[r2SCAN on r2SCAN+rVV10 geometries] AlN(0001) with 3/4 ML of F (1 ML = one per top-layer Al atom), surface F atom (bonded to Al, and to Si of the adsorbate; level with the adsorbate-free surface's top heavy atom) beside reacted SiH2Cl2 (split into ClH2Si (on Al and F) and Cl (on Al)), adsorbed at an areal density of 1.00/nm² (remark: the slab has an unscreened polarization field; other products may be lower): Bader charge of F (ground state) = -0.89 e, Bader charge of F (with the core hole, counting its charge) = -0.09 e